First-principles data

Zr₂CO [P4/mmm]
functional: r2SCAN
a-axis lattice constant: 3.286 Å
cell parameter along the c axis: 4.630 Å
density: 6.991 g/cm³
mean nearest-neighbour (NN) spacing: 2.315 Å

NiNb [P21/m]
functional: PBEsol
compression modulus: 209 GPa

AlBNP [P3m1], -2% strain applied along the [1-100] axis
functional: HSE06
computed electronic band gap: 1.90 eV

Ti₅NbC₆ [P-3m1]
functional: SCAN
remark: doubtful: it includes the strain energy of another functional's geometry
ΔHf: -0.98 eV atom⁻¹

SbSO [I4/mmm]
functional: r2SCAN+D3(BJ)-ATM+SOC
DOS within ~0.2 eV of EF: 0.065 states/eV per atom

AsPTe₃ [P2/m]
functional: LDA
ΔHf: 0.06 eV atom⁻¹

B₅P₂AsSb₂ [C2]
functional: r2SCAN
V/N: 14.4 A^3/atom

Cs3AgAuCl2Br3 [I4mm]
functional: PBEsol
CBM effective mass: 0.37 m0

Ga₅In₃Sb₈ [I-4m2]
functional: PET-OMat-S (machine-learned potential)
longitudinal wave velocity of the polycrystalline aggregate: 3.611 km/s
transverse elastic wave velocity in the polycrystal: 2.045 km/s
elastic Debye temperature θD: 212.3 K

Zn₂CdSTe₂ [I-4m2], -3% strain applied along the [001] axis
functional: HSE06
a-axis lattice constant: 4.319 Å
cell parameter along the c axis: 17.63 Å
density: 5.356 g/cm³
mean nearest-neighbour (NN) spacing: 2.564 Å
d_min(Cd–first shell): 2.783 Å
d_max from Cd to its first coordination shell: 2.783 Å

MgPd₂Pt [P4/mmm]
functional: r2SCAN
remark: without LO-TO splitting
maximum zone-center phonon frequency (no LO-TO splitting): 258 cm⁻¹

GaLi₂BTe₄ [I-4]
functional: PBEsol
frequency of the lowest Γ-point optical mode (negative values denote imaginary frequencies): 46.98 cm⁻¹
⟨ε∞⟩: 7.853
polarization-averaged long-wavelength refractive index: 2.802
birefringence (ne − no): 0.093

TlLi₂SbO₄ [I-42m]
functional: r2SCAN+D4
frequency of the lowest Γ-point optical mode (negative values denote imaginary frequencies): 73.99 cm⁻¹
⟨ε∞⟩: 4.316
polarization-averaged long-wavelength refractive index: 2.078
birefringence (ne − no): -0.039

WNbSSe₃ [P3m1], -1.6% (0001) biaxial strain
functional: r2SCAN+D3(BJ)
DOS within ~0.2 eV of EF: 0.491 states/eV per atom
strain energy: 8.051 meV per atom
mean in-plane normal stress in the tension-positive convention: -3.907 GPa

BeHg4Te5 [I-4]
functional: r2SCANh
computed minimum vertical band gap: 0.719 eV

Ga₄BAs₅ [I-4m2], +1% strain applied along the [100] axis
functional: GFN1-xTB (tight binding)
V/N: 21.7 A^3/atom

BSe [R-3m], +1.6% (0001) biaxial strain
functional: rev-vdW-DF2
remark: without LO-TO splitting
maximum zone-center phonon frequency (no LO-TO splitting): 1025 cm⁻¹

VCu₃O₃Te [R3m]
functional: LDA+U
static relative permittivity: 7.3

MoZrSe₃Te [P3m1]
functional: r2SCAN+rVV10
density: 6.359 g/cm³
mean nearest-neighbour (NN) spacing: 2.648 Å
a-axis lattice constant: 3.625 Å
cell parameter along the c axis: 12.66 Å
Mo-site bond length averaged over the 6 nearest neighbours: 2.667 Å

Ni₂B [P6₃/mmc]
functional: RPA@r2SCAN
ΔHf: 0.00 eV atom⁻¹
expt.: Ni2B (tetragonal, I4/mcm): formation enthalpy -63.8 kJ/mol (298 K)

CuLaBaO₄ [I4mm], +3% equibiaxial strain in (001), other strain components zero
functional: PBEsol
DOS within ~0.2 eV of EF: 0.255 states/eV per atom
strain energy: 20.94 meV per atom
mean in-plane normal stress in the tension-positive convention: 7.597 GPa

AgNaTe [F-43m]
functional: PBEsol
ΔHf: -0.43 eV atom⁻¹

MgRh2NiC [P4/mmm], -0.8% biaxial strain in the (110) plane
functional: WC
DOS within ~0.2 eV of EF: 0.279 states/eV per atom
strain energy: 1.813 meV per atom
mean in-plane normal stress in the tension-positive convention: -2.873 GPa

Ga₅Co₂La [Immm]
functional: BLYP
V/N: 18.5 A^3/atom